tetragonal La<sub>2</sub>NiIr<sub>4</sub>Ge<sub>3</sub> (P-4m2, #115) by r²SCAN -> nearest neighbours (Ir–Ge) 2.48 Å, nearest neighbours (Ni–Ir) 2.49 Å, nearest neighbours (La–Ir) 3.20 Å
Ba2EuTaO6 (R-3) by r²SCAN -> nearest neighbours (Ta–O) 2.00 Å, nearest neighbours (Eu–O) 2.29 Å, nearest neighbours (Ba–O) 2.77 Å